Calculated properties

orthorhombic C2 Si1 Ti1 (Pmn2₁)
functional: HSE06
remark: doubtful: it includes the strain energy of another functional's geometry
formation energy: -0.19 eV/atom

trigonal Cd1 S5 Se1 Zn5 (P3m1)
functional: PET-MAD-S 1.6 (machine-learned potential)
formation energy: -0.95 eV/atom

hexagonal Ca1 Ge1 In1 Rh3 (P6̄m2)
functional: N12
formation energy: -0.49 eV/atom

orthorhombic Ga1 Nd2 Ni2 (Immm)
functional: r2SCAN
formation energy: -0.47 eV/atom